{"compound": "monoclinic ZrO₂", "space_group": "#14", "system": "+1% uniaxial strain along [001]", "method": "rigid-ion Morse (force field)", "strain energy [meV per atom]": 0.574, "stress along the uniaxial loading direction (positive for tension) [GPa]": 1.470}
{"compound": "FePtNi2", "space_group": "P2/m", "system": "+1.5% biaxial strain in the (010) plane", "method": "MACE-MPA-0 (machine-learned potential)", "strain energy [meV per atom]": 4.389, "average in-plane stress (σxx + σyy)/2 (tensile > 0) [GPa]": 3.531}